Simulation summary

r2SCAN+rVV10 predicts that an inhibitor layer of 1,3-dimethylimidazol-2-ylidene (bound by IMe → C5H7N2* + ½ H2) on Ru (0001), bare (cell footprint 1.57 nm²) (remark: this method missed its lab check on layers' densities and losses) has a saturation coverage, until sites run out or further molecules gain over 2.0 eV less than the first of 3.8 molecules per nm².